Calculated properties

We ran HSE06 on r²SCAN geometries on GaN [P6_3mc, #186] (wurtzite structure, in biaxial tension in (0001), equal strains in the plane, free along its normal) (remark: on a coarse k-mesh that may miss the band edges) and found that its E_g at σ_max(r2SCAN) is 1.45 eV.

When GaAs [F-43m] (in tension along [110], other stresses relaxed) is calculated with r²SCAN (remark: on a k-mesh that may miss the band edges), the theoretical band-gap energy at 0% tensile elongation is 0.91 eV, the theoretical band-gap energy at 1% tensile elongation is 0.83 eV, the theoretical band-gap energy at 2.5% tensile elongation is 0.71 eV, the theoretical band-gap energy at 5% tensile elongation is 0.55 eV, the theoretical band-gap energy at 7.5% tensile elongation is 0.48 eV and the theoretical band-gap energy at 10% tensile elongation is 0.45 eV.

When free-standing monolayer antimonene (buckled honeycomb) is calculated with HSE06, the theoretical band gap is 1.80 eV.

We ran r²SCAN on cleavage through a sheet of interstitial F in the (111) plane of Si [Fd-3m] (1.95 F per nm² or 1 per 4 primitive cells of the plane, neutral cell, cut between atomic planes 2.36 Å apart) (remark: on a k-mesh that may miss the band edges) and found that its theoretical E_g with the two halves rigidly pulled apart by 0.25 Å is 0.00 eV, its theoretical E_g with the two halves rigidly pulled apart by 0.45 Å is 0.00 eV, its theoretical E_g with the two halves rigidly pulled apart by 0.65 Å is 0.00 eV, its theoretical E_g with the two halves rigidly pulled apart by 0.9 Å is 0.00 eV, its theoretical E_g with the two halves rigidly pulled apart by 1.4 Å is 0.00 eV and its theoretical E_g with the two halves rigidly pulled apart by 2.2 Å is 0.00 eV.

When the (111) twin boundary of monoclinic ZrO2 is calculated with PBEsol (remark: from thin grains and few k-points, so it can be tenths of an eV off; the two grains' band edges are offset, which narrows the gap), the theoretical band gap is 3.36 eV.

When the (301)[010] symmetric tilt grain boundary in rutile TiO2 is calculated with HSE06 (remark: from thin grains and few k-points, so it can be tenths of an eV off; may depend on the cell's size), the theoretical band gap is 3.56 eV, the E_HO − E_VBM(bulk) is -0.09 eV and the energy of the lowest empty state relative to the bulk conduction-band edge is 0.08 eV.

When cleavage on the (211) plane of NaCl [Fm-3m] (cut between atomic planes 1.14 Å apart, with Na and Cl outermost on both sides) is calculated with r²SCAN (remark: on a k-mesh that may miss the band edges), the theoretical E_g with the two halves rigidly pulled apart by 1.05 Å is 4.88 eV, the theoretical E_g with the two halves rigidly pulled apart by 1.4 Å is 4.44 eV, the theoretical E_g with the two halves rigidly pulled apart by 1.9 Å is 3.88 eV, the theoretical E_g with the two halves rigidly pulled apart by 2.6 Å is 3.33 eV and the theoretical E_g with the two halves rigidly pulled apart by 3.6 Å is 2.93 eV.

When C [Fd-3m, #227] (under a constant hydrostatic tension of 2 GPa, in tension along [100], other stresses relaxed, stress and strain counted from the hydrostatic state) is calculated with r²SCAN (remark: on a k-mesh that may miss the band edges), the theoretical band-gap energy at 42.5% tensile elongation is 0.00 eV.

We ran G₀W₀@r²SCAN on free-standing monolayer 1T-PtSe2 and found that its theoretical band gap is 2.35 eV.

We ran r²SCAN on Ga2O3 [C2/m, #12] (β-gallia-type structure, axes b < c < a, β = 104°, in tension along [100], other stresses relaxed) (remark: on a k-mesh that may miss the band edges) and found that its theoretical band-gap energy at 10% tensile elongation is 2.48 eV, its theoretical band-gap energy at 11.2% tensile elongation is 2.48 eV and its theoretical band-gap energy at 12.5% tensile elongation is 2.52 eV.

We ran HSE06 on r²SCAN geometries on Al2O3 [R-3c, #167] (corundum-type structure, in uniaxial strain normal to (0001), lateral lattice held) (remark: past the first instability in r2SCAN; on a coarse k-mesh that may miss the band edges) and found that its E_g at σ_max(r2SCAN) is 4.87 eV.

When an ordered alloy with C substituting for 1 of 8 Al atoms in AlN [P6_3mc, #186] (wurtzite structure, neutral Al7CN8 cell of symmetry P3m1, in shear on (10-10) along [-12-10], other stresses relaxed) is calculated with r²SCAN (remark: run without spin, though a magnetic state lies lower at the highest stress; on a k-mesh that may miss the band edges), the theoretical band gap at 0% shear strain (highest occupied to lowest unoccupied level, zero if the dopant adds carriers) is 0.00 eV, the theoretical band gap at 1.4% shear strain (highest occupied to lowest unoccupied level, zero if the dopant adds carriers) is 0.00 eV, the theoretical band gap at 3.5% shear strain (highest occupied to lowest unoccupied level, zero if the dopant adds carriers) is 0.00 eV, the theoretical band gap at 7% shear strain (highest occupied to lowest unoccupied level, zero if the dopant adds carriers) is 0.00 eV, the theoretical band gap at 10.5% shear strain (highest occupied to lowest unoccupied level, zero if the dopant adds carriers) is 0.00 eV and the theoretical band gap at 14% shear strain (highest occupied to lowest unoccupied level, zero if the dopant adds carriers) is 0.00 eV.